Computed values

triclinic BaGe3O9Sr2 (P-1, no. 2), (001) surface plane by DFT-r2SCAN => ionization potential 6.01 eV
orthorhombic CaGe2O5 (Pbam, no. 55), (201) surface plane by DFT-r2SCAN => ionization potential 6.95 eV